Calculated properties

According to DFT (PBEsol), GaAl$_{3}$P$_{2}$Bi$_{2}$ (No. 160) has a wavenumber of the lowest-lying optical phonon at the Brillouin zone centre (negative if imaginary) of 26.00 cm⁻¹.
At the MACE-MPA-0 (machine-learned potential) level, Sc3Pt2Al (Immm) (-3% biaxial strain in the (001) plane) shows a strain energy E$_{s}$ of 19.22 meV atom⁻¹ and a half-trace of the in-plane stress tensor (compression negative) of -5.570 GPa.
At the PBEsol+D3(BJ) level, Hg$_{5}$Mg$_{2}$S$_{7}$ (No. 160) shows an E$_{f}$ of -0.67 eV atom⁻¹.
According to DFT (PBEsol), GaCuSrN (No. 129) has a wavenumber of the lowest-lying optical phonon at the Brillouin zone centre (negative if imaginary) of 86.17 cm⁻¹, a ρ$_{ph}$(300 K) in the ab plane of 18.16 μΩ·cm, an e-ph resistivity at room temperature (I ∥ c) of 131.3 μΩ·cm, an e-ph coupling constant of 0.420 and an average distance an electron travels between collisions at room temperature of 9.323 nm.
At the DFT-LDA level, InSc$_{2}$Hf$_{6}$ (No. 71) shows a DOS near E$_{F}$ (about ±0.4 eV) of 1.194 states/eV per atom.
At the DFT (PBEsol) level, Ag$_{2}$B$_{2}$TeS$_{2}$Se (No. 5) (+3.6% biaxial strain in the (001) plane, other dimensions held) shows a strain energy E$_{s}$ of 23.07 meV atom⁻¹ and a half-trace of the in-plane stress tensor (compression negative) of 5.332 GPa.
At the mBEEF level, AgSbSe$_{3}$ (No. 63) shows a calculated band gap of 0.00 eV.
According to DFT-LDA, HfTi2GeC4 (P3m1) has an average volume per atom of 13.0 A^3/atom.